Simulation summary

MnAu2Ga (Fm-3m), +2.4% uniaxial strain along [110] | DFT (PBEsol) (remark: doubtful: the k-mesh, or the interpolation on it, may be too coarse) | applied uniaxial stress (σ > 0 for tension): 0.517 GPa